{"formula": "Ca2MnGe2", "sg": "#12", "xc": "r²SCAN", "Ca-3d N(E_F) per eV per Ca atom": 0.19, "Mn-3d N(E_F) per eV per Mn atom": 0.36, "Ge-4s N(E_F) per eV per Ge atom": 0.019, "Ge-4p N(E_F) per eV per Ge atom": 0.14}
{"formula": "NaPaF5", "sg": "#15", "xc": "r²SCAN", "energy above hull (E_hull) [meV/atom]": 61, "cohesive energy (E_coh) [eV/atom]": 5.48, "mass density [g/cc]": 4.70, "ΔH_f (incl. SOC) [eV/atom]": -3.789}
{"formula": "C9H6OS", "sg": "#7", "xc": "r²SCAN+rVV10 shifted to the HSE06 gap", "long-wavelength refractive index": 1.97, "electronic contribution to the dielectric constant": 3.89, "RI at 589 nm": 2.08, "long-wavelength birefringence": 0.622, "optical birefringence at 589 nm": 0.755, "Abbe number": 11}
{"formula": "arsenopyrite-type RuAsS", "xc": "r²SCAN", "formation energy from the elements [eV/atom]": -0.60}
{"formula": "Y2Ni3Al", "sg": "P63/mmc", "xc": "r²SCAN", "calculated E_gap [eV]": 0.00}
{"formula": "C18H20CuN4O6", "sg": "P-1", "xc": "r²SCAN+rVV10", "calculated smallest direct gap [eV]": 2.29}
{"formula": "C12H18Cl2N2PdS", "sg": "P-1", "xc": "HSE06", "calculated smallest direct gap [eV]": 3.61, "calculated band gap with SOC [eV]": 3.49}
{"formula": "ordered K0.2Na0.8Br", "sg": "#12", "xc": "r²SCAN+rVV10", "Na–Br nearest-neighbor distance [Å]": 2.92, "K–Br nearest-neighbor distance [Å]": 3.14}
{"formula": "Cs2Sc2PaTe6", "sg": "C2/m", "xc": "r²SCAN+rVV10", "energy above hull (E_hull) [meV/atom]": 7, "cohesive energy (E_coh) [eV/atom]": 4.27, "mass density [g/cc]": 5.17, "ΔH_f (incl. SOC) [eV/atom]": -1.371}
{"formula": "RhSnSb", "sg": "P21/c", "xc": "r²SCAN", "product of resistivity and electron mean free path along the least favourable axis [×10⁻¹⁶ Ω m²]": 27.4}
{"formula": "LaPdAl3", "sg": "#119", "xc": "r²SCAN", "average La Bader charge [e]": 1.44, "average Pd Bader charge [e]": -1.88, "average Al Bader charge [e]": 0.15}
{"formula": "RbCO2N5", "sg": "#9", "xc": "r²SCAN", "electron effective mass for density of states calculations [m₀]": 18, "CB effective density of states at room temperature [per cm³]": 2e+21, "ΔE to next CB [eV]": 0.00, "m_h* [m₀]": 40, "valence band DOS mass [m₀]": 27, "effective valence band density of states (300 K) [per cm³]": 3.6e+21}